Computed values

| formula | symmetry | system | theory | result |
|---|---|---|---|---|
| trigonal NaLiZnTe2 | P3m1 | (11-20) surface, 11.0 Å film | optB88-vdW | electron affinity χ 3.5 eV |
| FeNi5 | Cmmm | (010) surface, 5.2 Å film | LDA | net magnetization 1.0 μ_B/atom |
| InGa4BP6 | P3m1 | Ge substituting for P (site 5 of 6), 1 in 24 | r²SCAN | substitutional energy 1.9 eV |
| tetragonal Fe4Co4PtNi | P4mm | - | mBEEF | DOS near EF (about ±0.4 eV) 0.481 states/eV per atom; near-EF spin polarization -44.76 %; largest atomic spin magnetic moment 2.999 Bohr magnetons |